Computed values

Within rev-vdW-DF2, atomic O adsorbed on Al-terminated γ-TiAl(110) precovered with 13.9 N per nm² (cell cross-section 1.37 nm^2) (remark: the surface itself rearranges; the layer rearranges into a lower form than its reference; an adsorbed state may be short-lived; the layer has a lower arrangement that the search missed; may include a further rebuilding of the surface) is found to have an adsorption-induced work function change of 0.19 eV and an ω_max of the adsorbate (harmonic) of 658 1/cm.
Within transition-state theory with Eckart tunneling on ωB97M-V//ωB97X-D3(BJ), the bimolecular gas-phase exchange SiH₃N(CH₃)₂ + SiF₄ → SiH₂FN(CH₃)₂ + SiHF₃ (remark: not checked against measurements) is found to have a log10 of the high-pressure-limit rate constant (cm³ molecule⁻¹ s⁻¹) at 100 °C of -32.9, a log10 of the high-pressure-limit rate constant (cm³ molecule⁻¹ s⁻¹) at 200 °C of -29.0, a log10 of the high-pressure-limit rate constant (cm³ molecule⁻¹ s⁻¹) at 300 °C of -26.5 and a log10 of the high-pressure-limit rate constant (cm³ molecule⁻¹ s⁻¹) at 400 °C of -24.7.
An O atom (bonded to 2 In, 1 Ga and 1 Zn at 1.90 to 2.27 Å) in amorphous indium gallium zinc oxide with an atomic ratio of In:Ga:Zn = 3:2:1 (quenched structure 3, no defects) was studied in LAK on r2SCAN geometries (remark: such values missed their lab check; a learned potential made the glass; the sign means little, as η is near 1), where its ¹⁷O QCC (C_Q) equals 3.44 MHz.
A surface Zr atom (bonded to 6 O, and to F of the adsorbate; 1.6 Å below the adsorbate-free surface's top heavy atom) beside intact adsorbed BF3 on OH-terminated m-ZrO₂(1̄11) (4.5 bridging OH nm⁻²) (adsorbate coverage of 0.75 per nm²) was studied in PBEsol ΔSCF on r2SCAN+rVV10 geometries (remark: its lab check passed, but had no case like this; a bond of the surface opens; less sure for a transition metal in a compound), where its Zr 3d5/2 relative binding energy (substrate line set to zero) equals 0.25 eV.
a vacancy on the C site near the SiO₂-on-4H-SiC(11̄00) interface (in 4H-SiC, 2.0 Å from interface 1, site coordinated by 4 Si) was studied in TASK (remark: one site in one model; the defect moves or rebonds away from this site; the same calculation in HSE06 missed its lab check), where its spacing of the (q/q−1) and (q+1/q) charge transition levels, U_eff = ε(q/q−1) − ε(q+1/q), at q = 0 equals 1.14 eV.
Within rev-vdW-DF2 on r2SCAN+rVV10 geometries, the reaction In-O + H2S → In-SH + H-O of one molecule with one In-O bond in glassy In₂O₃ (for one representative 2.15 Å In–O bond, attacked In coordinated by 6 O, leaving O by 3 In, at 90° and 119° to the breaking bond) (remark: the same calculation in r2SCAN+rVV10 missed its lab check on reaction energies; a learned potential made the glass; other bonds change too; the search is unsure in glasses with a metal; the molecule falls apart with no barrier) is found to have a ΔrE relative to the infinitely separated molecule and glass, negative if exoergic of 1.90 eV.
the aqueous oxidation of the Ga-P bond of Ga(OH)2(H2O)-PH2 (a cluster model of GaP) by Cl2 (3 further explicit waters, etchant at 1 mol/L, multistep oxidation) was studied in ωB97M-V/C-PCM//B3LYP-D4 (remark: this method missed its lab check; in ωB97M-V/SMD it lies below a neighboring minimum, so is no barrier from that side; includes the metal's uptake of water; the metal may hold too few waters), where its G(TS2) − G(separated reactants) for the Ga–P bond-breaking step at 25 °C equals -233.4 kJ mol⁻¹.
Within LAK on r2SCAN geometries, an O atom (bonded to 3 Ga; 2.61 Å from the defect) at an O vacancy (charge 0; the missing O was bonded to 3 Ga; nearest metals Ga at 1.6 Å, Ga at 1.6 Å, Ga at 2.7 Å, Ga at 3.1 Å and Ga at 3.6 Å) in non-crystalline Ga₂O₃ (remark: such values missed their lab check; a learned potential made the glass) is found to have a ¹⁷O QCC (C_Q) of 4.77 MHz.